{"compound": "MnZrSe4", "space_group": "C2/m", "method": "r2SCAN+rVV10", "incompressibility [GPa]": 33}
{"compound": "K2NaOI", "space_group": "P4/mmm", "method": "r2SCAN+rVV10", "conduction-band effective mass parallel to the ab plane [m0]": 0.34, "electron mass parallel to the c-axis [m0]": 0.46}
{"compound": "RbMoO(PO4)Cl", "space_group": "P4/nmm", "method": "r2SCAN+U", "mean Bader charge on rubidium atoms [e]": 0.89, "mean Bader charge on molybdenum atoms [e]": 2.65, "mean Bader charge on phosphorus atoms [e]": 3.89, "mean Bader charge on oxygen atoms [e]": -1.34, "mean Bader charge on chlorine atoms [e]": -0.75}
{"compound": "Hf2MnCo6", "space_group": "Fmmm", "method": "r²SCAN", "electric field gradient (EFG) Vzz at hafnium nuclei [×10²¹ V/m²]": 9.94, "ηQ(Hf)": 0.34, "size of the Hf NMR quadrupolar coupling CQ [MHz]": 810, "highest nuclear quadrupole resonance frequency of hafnium [MHz]": 171, "electric field gradient (EFG) Vzz at manganese nuclei [×10²¹ V/m²]": -5.51, "ηQ(Mn)": 0.82}
{"compound": "SrIn4", "space_group": "I4/mmm", "method": "r²SCAN", "L* value": 82, "CIE 1976 a* coordinate": 0.00, "CIELAB b*": -6, "C*": 6}
{"compound": "CrP2S7", "space_group": "C2", "method": "HSE06", "theoretical single-spin-channel band gap [eV]": 3.20}
{"compound": "Nd4FeOS6", "space_group": "P63mc", "method": "r²SCAN", "electron effective mass [m0]": 5.10}
{"compound": "NbTe4", "space_group": "P4/ncc", "method": "HSE06", "theoretical E_gap [eV]": 0.00, "experiment": "NbTe4 (P4/mcc): band gap 0 eV (metallic, no gap)"}
{"compound": "Ba2PdAu3Al4", "space_group": "P-4m2", "method": "r²SCAN", "heat of formation [eV per atom]": -0.66}
{"compound": "Mg2Ir3Al9", "space_group": "Cmcm", "method": "r²SCAN", "G-modulus [GPa]": 26.9, "E [GPa]": 75.3, "Poisson's ratio σ": 0.40, "ρ [g/cm3]": 6.41, "modulus of hydrostatic compression [GPa]": 125, "AU": 11}
{"compound": "Y2MgRh2", "space_group": "C2/c", "method": "r²SCAN", "interband imaginary permittivity ε″ at 0.5 eV": 54, "interband imaginary permittivity ε″ at 0.75 eV": 42, "interband imaginary permittivity ε″ at 1 eV": 31, "interband imaginary permittivity ε″ at 1.25 eV": 25, "interband imaginary permittivity ε″ at 1.5 eV": 22, "interband imaginary permittivity ε″ at 2 eV": 18}
{"compound": "ZnSn2Bi", "space_group": "R3m", "method": "r2SCAN+rVV10", "volume [Å3/atom]": 26.6}
{"compound": "NpOsSi", "space_group": "Pnma", "method": "r²SCAN", "volume [Å3/atom]": 17.8}
{"compound": "Ca10AlTi8TaSi10O50", "space_group": "P-1", "method": "r²SCAN", "heat of formation [eV per atom]": -3.31}
{"compound": "CsPbPdF6", "space_group": "Imma", "method": "r²SCAN", "heat of formation [eV per atom]": -2.24}
{"compound": "Sc4Ir3Pd", "space_group": "P4/mmm", "method": "r²SCAN", "density of electronic states at εF [per eV per atom]": 0.42}
{"compound": "KAgAl2Br8", "space_group": "P-3", "method": "r2SCAN+rVV10", "conduction-band density-of-states effective mass [m0]": 0.35, "effective density of states in the conduction band at room temperature [per cm³]": 5.3e+18, "energy separation to the next conduction band [eV]": 1.44, "hole effective mass [m0]": 4.1, "hole density-of-states effective mass [m0]": 8.8, "effective density of states at the valence band edge at room temperature [per cm³]": 6.5e+20}
{"compound": "ruthenium(IV) oxide", "space_group": "P21/c", "method": "r²SCAN", "mean Bader atomic volume of ruthenium [Å³]": 10.3, "mean Bader atomic volume of oxygen [Å³]": 10.1}
{"compound": "Cs2IrO2F4", "space_group": "C2/m", "system": "Ir-193 Moessbauer spectrometry", "method": "r²SCAN", "Ir isomer shift relative to Ir metal [mm/s]": -0.03}
{"compound": "Mg4Ga2Sn3", "space_group": "P-1", "method": "r²SCAN", "absorption cross section per unit volume of a small sphere in water from 400 to 700 nm [μm²/μm³]": 11, "absorption cross section per unit volume of a small sphere in water from 700 to 1350 nm [μm²/μm³]": 3.6}
{"compound": "lithium tetraselenophosphate", "space_group": "P-43m", "method": "r2SCAN+rVV10", "electron effective mass [m0]": 0.71}
{"compound": "Y3FeAlS7", "space_group": "P63", "method": "r²SCAN", "electron effective mass [m0]": 5.50}
{"compound": "Ra2BiFeO6", "space_group": "Fm-3m", "method": "r2SCAN+U", "ΔE_hull [meV/atom]": 0.0, "ρ [g/cm3]": 9.20, "heat of formation with spin-orbit effects included [eV per atom]": -2.039}
{"compound": "VCoB", "space_group": "Cmcm", "method": "r²SCAN", "interband imaginary permittivity ε″ at 0.5 eV": 57, "interband imaginary permittivity ε″ at 0.75 eV": 43, "interband imaginary permittivity ε″ at 1 eV": 31, "interband imaginary permittivity ε″ at 1.25 eV": 27, "interband imaginary permittivity ε″ at 1.5 eV": 24, "interband imaginary permittivity ε″ at 2 eV": 23}
{"compound": "PtAgAu2Sn6", "space_group": "P21/c", "method": "r²SCAN", "theoretical energy gap including spin-orbit interaction [eV]": 0.00}
{"compound": "Bi2MgO5", "space_group": "P21/c", "method": "r²SCAN", "mean Bader charge on bismuth atoms [e]": 2.26, "mean Bader charge on magnesium atoms [e]": 1.76, "mean Bader charge on oxygen atoms [e]": -1.25}
{"compound": "C12H12Cl2N2Zn", "space_group": "P21/m", "method": "r2SCAN+rVV10", "mh* along b [m0]": 1.8, "effective hole mass along a direction 6° from the a axis [m0]": 4.3, "hole effective mass at 6° from the normal to the ab plane [m0]": 27}
{"compound": "Tb2Pd2Pb", "space_group": "P4/mbm", "method": "r²SCAN", "bare plasma frequency ωpl [eV]": 4.25, "square root of the mean-square Fermi velocity [×10⁵ m/s]": 5.59, "bulk resistivity × electron mean free path [×10⁻¹⁶ Ω m²]": 16.5, "ħω_p,min [eV]": 3.66, "maximum plasma frequency [eV]": 5.23, "resistivity–mean free path product along the best axis [×10⁻¹⁶ Ω m²]": 12.6}
{"compound": "Cu10Te4S13", "space_group": "Cm", "method": "r²SCAN", "Cu 3d electron count per atom (filled states)": 9.7, "occupied Cu 3d band centre relative to the VBM [eV]": -2.12, "Te 5s electron count per atom (filled states)": 1.8, "occupied Te 5s band centre relative to the VBM [eV]": -12.53, "Te 5p electron count per atom (filled states)": 3.3, "S 3p electron count per atom (filled states)": 4.7}
{"compound": "MgZr2Ir9", "space_group": "P4/mmm", "method": "r²SCAN", "Ir-projected spin moment magnitude from a calculation with spin-orbit coupling [μ_B]": 0.00}
{"compound": "Sr2IO5", "space_group": "C2", "method": "r²SCAN", "minimum I–O interatomic distance [Å]": 1.83, "minimum Sr–O interatomic distance [Å]": 2.43}
{"compound": "C9H14N3O10S3Tb", "space_group": "P-1", "method": "r2SCAN+rVV10 shifted to the HSE06 gap", "refractive index at 589 nm at 33° to the c axis": 1.66, "principal refractive index at 589 nm (45° from a)": 1.84, "real part of the refractive index at 589 nm with the electric field 47° off the b axis": 1.93}